crystal; space group; system; functional; remark; net magnetic moment μ [Bohr magnetons per atom]
MoCo2Ni; I-4m2; -; optB86b-vdW; -; 0.31
BaGdO3; R-3c; -; HSE12s; -; 1.20
Ba2CaRuO6; Fm-3m; (110) surface, 5.9 Å film; r²SCAN; not the ground state; 0.20
corundum-type V2O3; -; (10-11) facet, film thickness 7.9 Å; BEEF-vdW; doubtful: the cells may be in different spin or electronic states, so their differences needn't come from the stated change; 0.58
MnFe4Ni; Amm2; (010) facet, film thickness 8.5 Å; HSE06; -; 2.78
Cs2NpBr6; Fm-3m; -; PBEsol+U+D3(BJ); -; 0.33
Co3Si; Cmcm; (001) facet, film thickness 10.9 Å; r2SCAN+rVV10; -; 1.04
BaV2CoO8; P-3; (10-10) surface, 8.9 Å film; HSE06; -; 0.25
NiBi2O6; P42/mnm; (001) facet, film thickness 4.9 Å; LDA; -; 0.24
CuSnO3; Pmma; -; r2SCAN+D3(BJ); -; 0.20
Ni4Zn; -; (110) slab, thickness ≈ 12 Å, indexed as {210} in the underlying cubic cell, Cu substituted for the outermost Ni; r²SCAN; -; 0.30
Co2AgAl4; R-3m; (11-20) facet, film thickness 7.0 Å; optB86b-vdW; -; 0.23
PdNi5; P-3m1; (10-10) facet, film thickness 8.8 Å; MVS; -; 0.71
Fe5Pd7; C2/m; (100) facet, film thickness 19.8 Å; LDA; -; 1.43
MnAu5Al; P4/mmm; -; LDA; -; 0.63
WV2IrO8; Imm2; -; EV93; -; 0.21